Computed values

Calculations on the (100) surface of tetragonal tantalum niobium selenide (TaNbSe8) (space group P422) (17.6 Å film) with r2SCAN yield an electronic density of states near the Fermi level (within about 0.2 eV) of 0.257 states/eV per atom.
With r²SCAN+D3(BJ), we obtain for monoclinic lithium lanthanum ruthenium oxide (LiLa2RuO6) (space group P2_1/c) (remark: not the ground state) a calculated largest energy gap near the Fermi level of 1.001 eV and a calculated occupied-unoccupied gap of 1.001 eV.
Calculations on the (010) surface of monoclinic indium aluminum phosphide (In2AlP3) (space group Cm) (6.1 Å film) with HSE12 yield a calculated Eg^dir of 1.601 eV.
With r2SCAN, we obtain for a (100) thin film of thallium indium selenide (TlInSe) (about 11 Å thick (on the ordered crystal's own axes), with Ag for the outermost Tl) a CBM depth below vacuum of 3.74 eV.